Simulation summary

## Sc6GaAs2 in P-62m, hexagonal
r2SCAN results
electric field gradient (EFG) Vzz at gallium nuclei: -7.42 ×10²¹ V/m²
quadrupole asymmetry parameter for gallium: 0.00
Ga NQCC (absolute value): 30.7 MHz
max. NQR freq. (Ga): 15.3 MHz
electric field gradient (EFG) Vzz at arsenic nuclei: 2.21 ×10²¹ V/m²
quadrupole asymmetry parameter for arsenic: 0.00

## Sm2ReC2 in Pnma, orthorhombic
r2SCAN results
electric field gradient (EFG) Vzz at rhenium nuclei: -42.6 ×10²¹ V/m²
quadrupole asymmetry parameter for rhenium: 0.88
Re NQCC (absolute value): 1999 MHz
max. NQR freq. (Re): 540 MHz